In$_6$La$_5$Sr (1 0 0) surface (Immm), 8.3 Å film / HSE06 / calculated band gap E$_g$: 0.00 eV
Ir$_6$Ti$_2$B (P4/mmm), Ru at the Ir position (13-fold site), 1 in 24 / PBEsol / density of electronic states g(E) within roughly 0.4 eV on either side of the Fermi level: 0.363 states/eV per atom
Ag$_2$Ba$_2$SeTeF$_2$ (P4mm), Br at the Se position, 1 in 4 / PBEsol / energy of substitution: 0.54 eV
SnSi$_4$ (Imma) / PBEsol0 / calculated largest energy gap near the Fermi level: 1.286 eV / calculated energy gap between occupied and unoccupied states: 1.286 eV